crystal & case & method & remark & shortest bond length Ru-C [Å] & longest bond length Ru-C [Å] & shortest bond length Ru-Ta (to the surface) [Å] & longest bond length Ru-Ta (to the surface) [Å] & height above the adsorbate-free surface's top heavy atom [Å] \\
\hline
clean Ta(110) surface & Ru atom (in C5H5Ru; bonded to 5 C, and to 4 Ta of the surface) of the adsorbed product of the step RuCp2 → Ru(C5H5)* + C5H5*, adsorbed at an areal density of 0.81/nm² & r²SCAN+rVV10 & the product may have lower forms & 2.31 & 2.40 & 2.46 & 2.80 & 1.7 \\